Within r2SCAN, zirconium(III) nitride (space group Fm3̄m) (stretched along [211], otherwise unconstrained) is found to have a length of the most stretched Zr–N bond at 12.5% tensile strain of 2.476 Å, a length of the most stretched Zr–N bond at 15% tensile strain of 2.530 Å, a length of the most stretched Zr–N bond at 16% tensile strain of 2.555 Å, a length of the most stretched Zr–N bond at 17.5% tensile strain of 2.592 Å and a length of the most stretched Zr–N bond at 20% tensile strain of 2.661 Å.